Computed values

the reaction MoOI3* → MoOI2* + I* on Mo(110) precovered with 14.3 Si per nm², 1.12 nm² cell / RPBE//rev-vdW-DF2 / forward activation barrier from the adsorbed reactant: 0.41 eV / ΔETS relative to the clean surface (gas-phase reference for both): 3.52 eV
the reaction H2* → 2 H* on Ru(0001) precovered with 1.3 (Cp) per nm², 1.59 nm² cell / rev-vdW-DF2 (remark: this method missed its lab check on clean surfaces' barriers) / forward activation barrier from the adsorbed reactant: 0.01 eV / reverse activation barrier from the separately adsorbed products: 0.75 eV / apparent activation barrier, referenced to the gas-phase reactant: -0.47 eV